Calculated properties

TiSe2 (No. 160); r2SCAN+D3(BJ); electronic density of states near the Fermi level (within about 0.2 eV) 0.505 states/eV per atom; mean carrier speed at the Fermi energy 1.378 10⁵ m/s
Co3NiS6 (No. 148); DFT (LDA); electronic density of states near the Fermi level (within about 0.2 eV) 0.629 states/eV per atom
NbMnC (No. 189), on the lattice of HfMnC; rSCAN; electronic density of states near the Fermi level (within about 0.2 eV) 0.631 states/eV per atom
HfTa4Mo (No. 38); PBEsol+DMFT; maximum long-time d-shell magnetic moment in the paramagnetic phase 0.125 Bohr magnetons; largest instantaneous d-shell moment m_inst 1.734 Bohr magnetons; m*/m_band 1.014
La2ScAlSe6 (No. 225); AM05; calculated VBM–CBM gap 0.8 eV
karrooite (MgTi2O5), +1.6% biaxial strain in the (010) plane; DFT (r2SCAN) (remark: doubtful); directional harmonic mean hole mass ⟨1/mh*⟩⁻¹ 1.159 m₀
Cr2PdTe6 (P-31m), +1% uniaxial strain along [11-20], other dimensions held; rev-vdW-DF2; net magnetization 0.6 μB per atom
ordered Mg0.75Zn0.25Ge2O5 (No. 6); DFT-PBEsol; directional harmonic mean hole mass ⟨1/mh*⟩⁻¹ 2.094 m₀; median optical transition energy 9.782 eV
W2TiS5Te (No. 8), -0.5% biaxial strain in the (001) plane; rev-vdW-DF2; average volume per atom 20 Å³ per atom
Ta8Ni (No. 139); EAM (force field) (remark: without LO-TO splitting); highest optical phonon frequency at Γ 160 cm-1
CO2 phase III, +1.2% uniaxial strain along [100]; r2SCAN-L; directional harmonic mean hole mass ⟨1/mh*⟩⁻¹ 3.434 m₀
Sr2YScAg4Zn4 (C2/m); DFT-PBEsol (remark: without LO-TO splitting); highest optical phonon frequency at Γ 197 cm-1